Calculated properties

According to HSE, V_Si near the SiO2/Si(001) interface, model 3 (Si side of interface 2, 0.6 Å in, 2×O + 2×Si bonding) (remark: one site in one model; one charge is only metastable; includes a wider rearrangement of the stack; not converged with the cell's size; this method missed its lab check) has a trap energy E_T − E_V for the 0/-1 transition, with respect to the a-SiO2 valence band of 5.98 eV, a depth of the (0/-1) defect level below the conduction band edge of amorphous SiO2 of 1.49 eV, an ε(0/-2) − E_VBM, Si of 1.44 eV, a distance of the (0/-2) trap level below E_C of Si of -0.32 eV, a trap energy E_T − E_V for the 0/-2 transition, with respect to the a-SiO2 valence band of 5.59 eV and a depth of the (0/-2) defect level below the conduction band edge of amorphous SiO2 of 1.88 eV.

At the HSE level, an O vacancy in the near-interface region of crystalline monoclinic HfO2(001) on amorphous SiO2 (d = 0.6 Å from interface 1 into a-SiO2, first shell 1 Hf / 1 Si) (remark: one site in one model; a metastable level; this method missed its lab check) shows a trap energy E_T − E_V for the +1/0 transition, with respect to the a-SiO2 valence band of 3.93 eV and a depth of the (+1/0) defect level below the conduction band edge of amorphous SiO2 of 3.54 eV.

At the HSE level, C_i near the SiO2/4H-SiC(1-100) interface (0.9 Å into the 4H-SiC from interface 1, bonded to 3 C at charge +2, bonded to 3 C + 1 Si at charge -4) (remark: one site in one model; includes a wider rearrangement of the stack; the defect moves or rebonds away from this site; this method missed its lab check) shows a trap energy E_T − E_V for the +1/0 transition, with respect to the a-SiO2 valence band of 3.73 eV and a depth of the (+1/0) defect level below the conduction band edge of amorphous SiO2 of 3.74 eV.